Computed values

## Cu2ZnO4 in Fd-3m, reaction: release_O2
the RPA on a reaction (on r2SCAN's orbitals, with some energies from r2SCAN+U) results
remark: from its rivals
RPA decomposition energy per O$_{2}$ released: -0.31 eV per molecule